Computed values

Compound	Symmetry	Functional	Remark	Result	experimental value
IrPtSi2	P4/mmm	PET-OMat-S (machine-learned potential)	-	elastic constant C11 225.3 GPa; elastic constant C12 191.5 GPa; elastic constant C13 171.0 GPa; elastic constant C33 249.3 GPa; elastic constant C44 -14.46 GPa	-
Pd	-	GFN1-xTB (tight binding)	-	elastic constant C11 149.6 GPa; elastic constant C12 151.3 GPa; elastic constant C44 17.18 GPa	C11 = 227.1 GPa (fcc, 298 K), C12 = 175.2 GPa (280 K), C44 = 71.7 GPa (single crystal, 300 K, adiabatic)
ScPt2Ga	Fm-3m, cubic	PBEsol	doubtful: the cell is unstable against strain in DFT	elastic constant C11 155.6 GPa; elastic constant C12 180.7 GPa; elastic constant C44 35.55 GPa	-
CuInSe2	R-3m, rhombohedral	PBEsol	-	elastic constant C11 60.96 GPa; elastic constant C12 28.74 GPa; elastic constant C13 42.45 GPa; elastic constant C33 183.5 GPa; elastic constant C44 1.57 GPa	-